We ran DFT-PBEsol on the (010) face of cobalt ditelluride (CoTe2) (space group Pnnm, #58) (9.3 Å thick film) and found that its DOS near E_F (about ±0.2 eV) is 0.660 states/eV per atom.
When Au3Ag2 (space group Immm) is calculated with DFT-PBEsol, the formation enthalpy is 0.0 eV atom⁻¹.
We ran DFT-PBEsol on the (110) face of MoReS2Te2 (space group Imm2, #44) (5.0 Å thick film) and found that its electron work function is 4.8 eV.
We ran DFT-PBEsol on V_Al^{0} (site 2 of 5) in TiNb2Al9 (space group C2/m, #12) (pure-element reservoirs, 36-atom supercell) and found that its E_form is 2.9 eV.
We ran PW91 on the (10-10) face of hafnium monosilicide (HfSi) (space group P63/mmc, #194) (6.4 Å thick film) and found that its surface formation energy is 1.4 J/m^2.
Experiment gives Ag (Fm-3m) a mean surface energy of 1.14 J/m² (crystal-vapour). When the (100) surface of Ag (space group C2/m) (8.8 Å film) is calculated with PET-MAD-S 1.6 (machine-learned potential), the surface formation energy is 1.1 J/m^2.
Experiment gives InAs (phase not stated) an electron affinity of 4.9 eV (vacuum-cleaved surface). When the (11-20) face of WZ indium arsenide (6.5 Å thick film) is calculated with DFT (LDA), the electron affinity is 4.3 eV.
We ran MACE-MPA-0 (machine-learned potential) on the (11-20) face of Si3GeSn2 (space group P3m1, #156) (8.4 Å thick hydrogen-passivated film) and found that its E_surf with the bulk solid and H2 molecules as reference states is 0.148 J/m^2.
When V_O^{0} (site 3 of 4) in Fe2TeSO8F2 (space group C2, #5) (pure-element reservoirs, 28-atom supercell) is calculated with DFT-PBEsol, the E_form is 2.5 eV.
We ran PBE0 on a neutral O vacancy in Li2NiO2 (space group Immm) (45-atom cell) and found that its theoretical largest E_g near the Fermi energy is 3.631 eV and its theoretical occupied-unoccupied gap is 3.631 eV.
We ran DFT-r2SCAN on the (010) face of In2GaP2As (space group Imm2, #44) (18.3 Å thick film) (remark: doubtful: it includes the strain energy of another functional's geometry) and found that its surface formation energy is 0.8 J/m^2.
When TaRuO4 (space group Pmmm) is calculated with LAK, the theoretical E_g is 0.0 eV.